Computed values

With RPBE, we obtain for CH₂/NH-terminated TiN(111), NH filling the next N layer (coverage 1.08 per nm², intact) (remark: an idealized termination; at best metastable, as a reacted form is lower in r2SCAN+rVV10) a shortest bond from adsorbate C to surface Ti of 2.16 Å.